O at the Σ9 (114)[1-10] symmetric tilt grain boundary in bcc Mo, interstitial, 1.19 solute atoms per nm² by PBEsol + Landauer transport (remark: the same calculation in r2SCAN missed its lab check on pure metals' clean boundaries) → ΔRA relative to the clean boundary 0.072 fΩ m², area-normalized resistance 0.914 fΩ m², average probability of electron reflection 53.7 %, area-normalised Landauer conductance, G/A 0.5876 ×10¹⁵ S/m²